Simulation summary

According to ωB97M-V/SMD//B3LYP-D4 with 12 explicit outer waters plus a DLPNO-CCSD(T) correction found without them, the binding of neutral C2H4O2 to [NbO(OH)3(H2O)2] in water yielding [NbO(C2H3O2)(OH)2(H2O)] and 2 H2O (ligand, in any protonation state: acetate) (remark: not checked against measurements, and ωB97M-V/SMD's mean absolute error on binding constants is 1.8 log units) has a log10 equilibrium constant (25 °C) of 0.9. According to ωB97M-V/SMD//B3LYP-D4 with no outer waters, the reaction [Hf(OH)$_{4}$(H$_{2}$O)$_{2}$] + C$_{3}$H$_{7}$NO$_{2}$ ⇌ [Hf(C$_{3}$H$_{6}$NO$_{2}$)(OH)$_{3}$(H$_{2}$O)] + 2 H$_{2}$O in aqueous solution (ligand, in any protonation state: β-alaninate) (remark: not checked against measurements, and ωB97M-V/SMD's mean absolute error on binding constants is 8.1 log units) has a log10 equilibrium constant (25 °C) of 5.5 and a standard free energy of reaction (ΔG°_r, 25 °C) of -31.1 kJ/mol. According to r²SCAN-D4/SMD//B3LYP-D4 with 12 explicit outer waters, the aqueous-phase ligand exchange between [TeF(OH)$_{3}$(H$_{2}$O)] and HF yielding [TeF$_{2}$(OH)$_{2}$(H$_{2}$O)] + H$_{2}$O (remark: not checked against measurements, and ωB97M-V/SMD's mean absolute error on binding constants is 1.8 log units) has a log10 equilibrium constant (25 °C) of 2.5. At the ωB97M-V/SMD//B3LYP-D4 with 12 explicit outer waters level, the aqueous equilibrium [GeF3(OH)2]⁻ + HF ⇌ [GeF4(OH)(H2O)]⁻ (remark: not checked against measurements, and ωB97M-V/SMD's mean absolute error on binding constants is 1.8 log units) shows a log10 equilibrium constant (25 °C) of 5.6 and a standard free energy of reaction (ΔG°_r, 25 °C) of -31.8 kJ/mol. According to ωB97M-V/SMD//B3LYP-D4 with no outer waters, the exchange equilibrium [Hf(OH)$_{6}$]^2- + C$_{2}$H$_{5}$NO$_{2}$ <=> [Hf(C$_{2}$H$_{4}$NO$_{2}$)(OH)$_{5}$]^2- + H$_{2}$O in aqueous medium (ligand, in any protonation state: glycinate) (remark: not checked against measurements, and ωB97M-V/SMD's mean absolute error on binding constants is 8.1 log units) has a log10 equilibrium constant (25 °C) of 4.7 and a standard free energy of reaction (ΔG°_r, 25 °C) of -27.0 kJ/mol. At the ωB97M-V/SMD//B3LYP-D4 with no outer waters and a literature proton hydration energy level, the aqueous equilibrium [WO4]²⁻ + Cl⁻ + H2O + H⁺ ⇌ [WO2Cl(OH)3]²⁻ (remark: not checked against measurements, and ωB97M-V/SMD's mean absolute error on binding constants is 8.1 log units) shows a log10 equilibrium constant (25 °C) of 3.4 and a standard free energy of reaction (ΔG°_r, 25 °C) of -19.3 kJ/mol. According to PBE0-D3(BJ)/SMD//B3LYP-D4 with no outer waters, the aqueous equilibrium [TaO(OH)3(H2O)2] + C3H7NO3 ⇌ [Ta(C3H6NO3)(OH)4] + 2 H2O (ligand, in any protonation state: L-serinate) (remark: not checked against measurements, and ωB97M-V/SMD's mean absolute error on binding constants is 8.1 log units) has a log10 equilibrium constant (25 °C) of 8.1. According to r²SCAN-D4/SMD//B3LYP-D4 with no outer waters, the aqueous equilibrium [Hf(H3SiO4)(OH)3(H2O)2] + H4SiO4 ⇌ [Hf(H3SiO4)2(OH)2(H2O)2] + H2O (ligand, in any protonation state: silicate) (remark: not checked against measurements, and ωB97M-V/SMD's mean absolute error on binding constants is 8.1 log units) has a log10 equilibrium constant (25 °C) of 4.6.